fcc Pd(111)/γ′-Cu$_{3}$Al(001) by r²SCAN+rVV10 => work of separation 3.91 J/m², shortest distance across 2.30 Å, contact potential 0.811 eV
C2/m Ni3Sn4(20-1) on P-3m1 PtS2(0001) by r²SCAN+rVV10 (remark: this method failed a lab check: work of separation) => work of separation 0.797 J/m²
hexagonal Zr(10$\bar{1}$0)/γ′-Cu$_{3}$Al(001) by r²SCAN+rVV10 => work of separation 3.28 J/m², shortest distance across 2.62 Å, contact potential -1.11 eV
body-centered tetragonal In(101)/hexagonal Co(0001), coincidence cell 4 by r²SCAN+rVV10 => work of separation 2.26 J/m², shortest distance across 2.56 Å, contact potential -1.09 eV
cubic CdSe(100)/orthorhombic CuSbS$_{2}$(001) by r²SCAN+rVV10 => work of separation 0.468 J/m², shortest distance across 2.62 Å, interface dipole 0.636 eV
P213 PtAl(111) on R-3m Sb(0001) by r²SCAN+rVV10 => work of separation 1.52 J/m², shortest distance across 2.59 Å
rhombohedral NaNO$_{3}$(10$\bar{1}$1)/antiperovskite Sr$_{3}$BiN(110) by r²SCAN+rVV10 => work of separation 0.707 J/m², shortest distance across 2.27 Å, interface dipole 1.05 eV
P-3m1 Ba3MgNb2O9(0001) on Cmcm Ta3N5(110) by r²SCAN+rVV10 => work of separation 1.50 J/m², shortest distance across 2.05 Å, interface dipole -3.11 eV
half-Heusler YPtSb(110)/β-Ag$_{2}$MoO$_{4}$(110) by r²SCAN+rVV10 => work of separation 2.05 J/m², shortest distance across 2.23 Å, interface dipole -1.41 eV
cubic ScNiBi(110)/tetragonal Ga$_{2}$AsP(112) [zincblende (110)] by r²SCAN+rVV10 => work of separation 1.36 J/m², shortest distance across 2.33 Å, interface dipole -0.707 eV
δ-NbN(100)/orthorhombic MgTe$_{2}$O$_{5}$(110) by r²SCAN+rVV10 (remark: this method failed a lab check: work of separation) => work of separation 1.35 J/m²
tetragonal La$_{2}$O$_{2}$Te(101)/tetragonal Ba$_{4}$As$_{2}$O(101) by r²SCAN+rVV10 => work of separation 1.04 J/m², shortest distance across 2.23 Å, interface dipole 0.0988 eV
cubic CdTe(110)/trigonal CdAs$_{2}$O$_{6}$(10$\bar{1}$1) by r²SCAN+rVV10 => work of separation 0.565 J/m², shortest distance across 2.31 Å, interface dipole -0.538 eV
tetragonal Sn(100)/fcc Th(111) by r²SCAN+rVV10 => work of separation 2.20 J/m², shortest distance across 3.23 Å, contact potential 0.368 eV
monoclinic Y$_{2}$SiO$_{5}$(20$\bar{1}$)/trigonal ZrS$_{2}$(0001) by r²SCAN+rVV10 => work of separation 0.755 J/m², shortest distance across 1.96 Å, interface dipole -1.12 eV
cubic ZrN(100)/chalcopyrite CuInTe$_{2}$(001) by r²SCAN+rVV10 (remark: this method failed a lab check: work of separation) => work of separation 1.36 J/m²